Formula; Space group; Case; Method; Np Mössbauer isomer shift with respect to NpAl2 [mm/s]
K2NpTaO6; #225; 237Np Mössbauer parameters; r2SCAN meta-GGA; -38
Cs2Sc2NpTe6; #12; 237Np Mössbauer parameters; r2SCAN+rVV10; 4
NpHICl; #160; 237Np Mössbauer parameters; r2SCAN+rVV10; 29
Tl2NpO2F4; #12; 237Np Mössbauer parameters; r2SCAN meta-GGA; -53